First-principles data

Q: What does PET-OMat-S (machine-learned potential) give for CoMoSi (F-43m, #216)?
A: The atomic volume is 14.2 Å^3/atom.

Task: estimate the PBEsol result for Sn₈AuPd (C222, #21) (-1% biaxial strain in the (001) plane).
Answer: atomic volume 23.9 Å^3/atom

Task: estimate the vdW-DF result for Li2BiNbO6 (R-3).
Answer: elastic stiffness coefficient c13 63.35 GPa, elastic stiffness coefficient c33 148.2 GPa, elastic stiffness coefficient c44 73.91 GPa, Poisson's ratio ν_H in the Hill approximation 0.228, longitudinal sound speed in the polycrystalline material 5.754 km s⁻¹ and transverse wave speed c_T in a polycrystalline solid 3.416 km s⁻¹

Task: estimate the PBE result for CoV₃ (Pm-3n, #223) (remark: doubtful).
Answer: density of electronic states g(E) within roughly 0.2 eV on either side of the Fermi level 0.754 states/eV per atom

Q: What does PET-MAD-S 1.6 (machine-learned potential) give for AlN (Fm-3m) (-0.8% biaxial strain in the (111) plane)?
A: The lowest ω_opt(Γ) (< 0 if imaginary) is 467.0 cm^-1.

Q: What does PBEsol give for hexagonal ZrP (P63/mmc)?
A: The heat of formation is -1.49 eV/atom.

Task: estimate the PBE+D3(BJ) result for Mo₂W₂S₅Se₃ (Pm, #6) (-2.4% uniaxial strain along [100]).
Answer: atomic volume 18.1 Å^3/atom

Q: What does PBEsol give for Pt₂Fe₅Ni (Cmmm, #65)?
A: The magnetic moment is 1.87 μ_B/atom.